Calculated properties

When triclinic CuS2C2N2 [P-1, #2] is calculated with r2SCAN+rVV10 shifted to the HSE06 gap, the calculated absorption onset energy minus bandgap is 0.02 eV, the lowest photon energy with direct absorption coefficient α_dir ≥ 10 μm⁻¹ is 2.34 eV, the α at 589 nm (direct transitions only) is 0.00 per μm and the limiting efficiency of a 0.5-micrometre-thick solar cell based on the direct absorption spectrum is 16.5 %.